{"compound": "InAlRu2Mg4", "space_group": "C2/m", "method": "DFT (PBEsol)", "density of states within about 0.4 eV of the Fermi level [states/eV per atom]": 0.534, "energy of mixing from Mg2RuIn and Mg2RuAl in the P63/mmc structure [meV/atom]": 1.041}
{"compound": "ZrTiNbN3", "space_group": "I4mm", "system": "neutral Nb-on-Zr antisite, 30-atom cell", "method": "r²SCAN+rVV10", "density of states within about 0.4 eV of the Fermi level [states/eV per atom]": 0.393}
{"compound": "NbRu3Al2", "space_group": "P4/mmm", "method": "DFT (PBEsol)", "density of states within about 0.4 eV of the Fermi level [states/eV per atom]": 0.481}
{"compound": "Zr5Pb3P", "space_group": "P63/mcm", "system": "Se substituting for P, 1 in 4", "method": "DFT (PBEsol)", "density of states within about 0.4 eV of the Fermi level [states/eV per atom]": 0.531}
{"compound": "In6Ag3Ba2", "space_group": "P31m", "system": "neutral vacancy on the In sublattice (VIn) (4-fold site), supercell of 33 atoms", "method": "BEEF-vdW", "density of states within about 0.4 eV of the Fermi level [states/eV per atom]": 0.549}
{"compound": "Ba3Au4", "space_group": "R-3", "system": "Pt substituting for Au (site 1 of 3), 1 in 16", "method": "HSE06 hybrid DFT", "density of states within about 0.4 eV of the Fermi level [states/eV per atom]": 0.450}
{"compound": "MgSnIn4Se8", "space_group": "R3m", "system": "neutral Mg-on-In antisite (4-fold site), 28-atom cell", "method": "DFT (PBEsol)", "density of states within about 0.4 eV of the Fermi level [states/eV per atom]": 0.202}
{"compound": "CuAu5", "space_group": "P-62m", "system": "Au-site Li (LiAu) (next to 9 Au and 3 Cu), 1 out of 30", "method": "DFT-LDA", "remark": "doubtful: the average over energy may be far from the value at the Fermi level itself, and can even change the other way", "density of states within about 0.4 eV of the Fermi level [states/eV per atom]": 0.278}